{"formula": "triclinic BBeH3O4", "sg": "P1", "xc": "r2SCAN+rVV10", "volume [Å³/atom]": 7}
{"formula": "åkermanite-type CoO7Si2Sr2", "xc": "r2SCAN+U", "volume [Å³/atom]": 14}
{"formula": "orthorhombic BrClHo2O2", "sg": "Pmma", "xc": "DFT (PBE)", "volume [Å³/atom]": 22}
{"formula": "trigonal B2FO3Rb", "sg": "P321", "xc": "r2SCAN meta-GGA", "volume [Å³/atom]": 13}
{"formula": "triclinic Li2O12P4Sr", "sg": "P1", "xc": "HSE06 hybrid DFT", "volume [Å³/atom]": 13}
{"formula": "hexagonal Be7Ni3Sc2", "sg": "P6/mmm", "xc": "r2SCAN meta-GGA", "volume [Å³/atom]": 11}
{"formula": "monoclinic Mo2O5 (molybdenum pentoxide)", "sg": "C2/c", "xc": "HSE06 hybrid DFT", "volume [Å³/atom]": 15}
{"formula": "tetragonal SrIBr (strontium bromide iodide)", "sg": "P4/nmm", "xc": "HSEsol", "volume [Å³/atom]": 34}